{"formula": "Al6P2Sb3As", "sg": "Cm, monoclinic", "xc": "r²SCAN", "average electron effective mass [mₑ]": 0.34}
{"formula": "MgZn3CdO5", "sg": "Cm", "xc": "PBE+D3(BJ)", "average electron effective mass [mₑ]": 0.16}
{"formula": "MoTeSe", "case": "2D sheet", "xc": "GLLB-SC", "average electron effective mass [mₑ]": 0.57}
{"formula": "WSSe", "sg": "P-3m1, trigonal", "case": "2D sheet, 3 layers", "xc": "r2SCAN+D3(BJ)", "average electron effective mass [mₑ]": 0.57}
{"formula": "NaLaHf2O6", "sg": "Imm2, orthorhombic", "xc": "PBEsol", "remark": "doubtful", "average electron effective mass [mₑ]": 1.09}
{"formula": "LaYP2O8", "sg": "I-4m2, tetragonal", "xc": "PBEsol", "remark": "doubtful", "average electron effective mass [mₑ]": 1.17}
{"formula": "4H-CdI2", "case": "2D sheet, 2 layers", "xc": "PBE+D3(BJ)", "average electron effective mass [mₑ]": 0.46}
{"formula": "As2Se3", "sg": "P21/c, monoclinic", "experiment": "As2Se3 (phase not stated): electron mass 0.36 m_e", "xc": "vdW-DF", "average electron effective mass [mₑ]": 0.51}
{"formula": "rucklidgeite (PbBi2Te4)", "case": "2D sheet, 2 layers", "xc": "optB88-vdW", "average electron effective mass [mₑ]": 0.10}
{"formula": "InGaSe2", "sg": "P-3m1, trigonal", "case": "2D sheet, 1 layer", "xc": "PBEsol+D3(BJ)", "average electron effective mass [mₑ]": 0.16}
{"formula": "Sr2HfSnO6", "sg": "I4/m, tetragonal", "xc": "PBE", "average electron effective mass [mₑ]": 0.37}
{"formula": "ellisite (Tl3AsS3)", "sg": "R3m, rhombohedral", "xc": "PBE", "average electron effective mass [mₑ]": 0.48}
{"formula": "Mg3Zn3Te5Se", "sg": "P31m", "xc": "PBEsol", "average electron effective mass [mₑ]": 0.11}
{"formula": "antiperovskite Na3OCl", "xc": "LDA", "average electron effective mass [mₑ]": 0.34}
{"formula": "ScTaO4", "sg": "Cmc21, orthorhombic", "xc": "PBE", "remark": "doubtful", "average electron effective mass [mₑ]": 2.17}
{"formula": "Ga3Al3As3Sb2P", "sg": "P31m, trigonal", "xc": "r2SCAN+D3(BJ)", "average electron effective mass [mₑ]": 0.27}